HSE06 run on Ca4Al6O13 (I-43m, No. 217), C incorporated on the Al sublattice, 1 of 12 replaced finished: calculated widest gap in the density of states around E_F = 5.286 eV, calculated HOMO-LUMO energy gap ΔE_HL = 0.000 eV
PBEsol run on LaNi2O4 (C2/c), K substituting for La, 1 in 4 (remark: doubtful: it relaxed to a cell whose proportions differ from the given one's by over 8%) finished: electronic DOS in a window of about ±0.4 eV centered on the Fermi energy = 0.621 states/eV per atom, near-E_F spin polarization = -63.07 %, net spin magnetisation per cell = 6 μB, largest atomic spin magnetic moment = 0.554 μB
r²SCAN+rVV10 run on AuAg2In (P-3m1, No. 164) finished: mean atomic volume = 18 Å^3/atom
SG4 run on (0 0 1) orthorhombic UB2C surface, t_film = 4.1 Å (remark: doubtful: it includes the strain energy of another functional's geometry) finished: surface energy γ = 3.4 J m-2
r2SCAN run on RhCo (P3m1, No. 156), Ag incorporated on the Rh sublattice (site 5 of 7), 14.3% Ag-doped finished: electronic DOS in a window of about ±0.4 eV centered on the Fermi energy = 1.011 states/eV per atom, near-E_F spin polarization = -32.38 %, net spin magnetisation per cell = 15.79 μB, largest atomic spin magnetic moment = 2.160 μB
HSE06 run on Mg3MnO4 (Cmmm, No. 65), Al incorporated on the Mn sublattice, 1 of 8 replaced (remark: doubtful: the moment doesn't fit the electron count, so bands are partly filled on this k-mesh) finished: calculated widest gap in the density of states around E_F = 3.293 eV, calculated HOMO-LUMO energy gap ΔE_HL = 0.000 eV, net spin magnetisation per cell = 5.501 μB, largest atomic spin magnetic moment = 4.413 μB
HSE06 run on (11-20) ordered In0.5Al0.5P0.25As0.75 surface (P3m1, No. 156), t_film = 4.1 Å finished: average nearest-neighbor distance = 2.430 Å, slab thickness between the outermost nuclei = 2.854 Å, minimum interatomic distance = 2.293 Å
HSE06 run on HfCoNiIn (F-43m, No. 216) finished: mean atomic volume = 16 Å^3/atom